Crystal  Space group  Case  Functional  Remark  Surface energy [J/m2]  experiment
CSi3(1 0 0) surface  Fmm2  d_slab = 10.2 Å  DFT (PBE)  -  1.11  -
LaTaO4(0 1 0) surface  P2/c  d_slab = 17.0 Å  vdW-DF-cx  doubtful: it includes the strain energy of another functional's geometry  0.84  -
argutite (GeO2)  -  (1 0 1) slab, d_slab = 4.8 Å  r2SCAN meta-GGA  doubtful  1.13  -
Pd2InSb(1 0 0) surface  Pmma  d_slab = 7.9 Å  DFT (PBE)  -  0.50  -
BeZnSTe(11-20) surface  R3m  d_slab = 5.9 Å  DFT (PBE)  -  0.05  -
InAl2As3(11-20) surface  P3m1  d_slab = 4.1 Å  DFT (PBE)  doubtful: it includes the strain energy of another functional's geometry  0.47  -
InGa2Sb3  Cm  (010) surface, 13.5 Å film  SevenNet-0 (machine-learned potential)  -  0.33  -
Sc5AlN6  C2/m  (100) surface, 13.4 Å film  DFT-LDA  doubtful: it includes the strain energy of another functional's geometry  1.44  -
ε-HfH2(1 0 0) surface  I4/mmm  d_slab = 8.7 Å  optB88-vdW  -  2.16  -
beta-SnF2  P212121  (001) surface, 8.2 Å film  PET-MAD-S 1.6 (machine-learned potential)  doubtful: the cells may differ in a second way, such as a distortion that only some of them made, so their differences needn't come from the stated change  0.09  -
Au2S3(0 1 0) surface  Fdd2  d_slab = 3.5 Å  PBE+D4  doubtful: it includes the strain energy of another functional's geometry  0.45  -
CdIn(0 1 0) surface  Cmmm  d_slab = 4.7 Å  DFT (PBEsol)  doubtful: it includes the strain energy of another functional's geometry  0.59  -
TiGe2O6(0 0 1) surface  C2  d_slab = 5.8 Å  r2SCAN+rVV10  doubtful: it includes the strain energy of another functional's geometry  1.64  -
ordered W0.8Mo0.2(0 1 0) surface  Fmmm  d_slab = 6.7 Å  DFT (PBE)  -  3.27  -
LiGe2N3(1 1 0) surface  Cmc2_1  d_slab = 9.6 Å  r2SCAN+SOC  doubtful: it includes the strain energy of another functional's geometry  1.52  -
omega-phase Ti(0001) surface  -  d_slab = 10.3 Å  spline MEAM (force field)  -  1.98  Ti (phase not stated): mean surface energy = 1.7 J/m² (high temperature, printed temperature unit doubtful)
KCNS(0 1 0) surface  Pbcm  d_slab = 9.9 Å  DFT (PBE)  doubtful: it includes the strain energy of another functional's geometry  0.16  -
ordered Mg0.5Zn0.5O(1 1 0) surface  P4/mmm  d_slab = 4.2 Å  PBE+D3  doubtful: it includes the strain energy of another functional's geometry  1.14  -
K2HgO2(1 1 0) surface  I4/mmm  d_slab = 8.3 Å  DFT-LDA  doubtful: it includes the strain energy of another functional's geometry  0.27  -
NaNdS2(11-20) surface  R-3m  d_slab = 4.1 Å  DFT (PBE)  -  0.60  -
CuAl3(1 1 1) surface  Pm-3m  d_slab = 9.0 Å  PET-OMAD-S (machine-learned potential)  -  0.88  -
Ta2NbN3(10-10) surface  P-62m  d_slab = 18.0 Å  DFT (PBE)  doubtful: it includes the strain energy of another functional's geometry  3.23  -
Pt2Si3(0001) surface  P6_3/mmc  d_slab = 12.1 Å  DFT (PBE)  -  1.10  -
Ce2O2Te(1 0 1) surface  I4/mmm  d_slab = 3.9 Å  PBE+D3(BJ)  -  1.00  -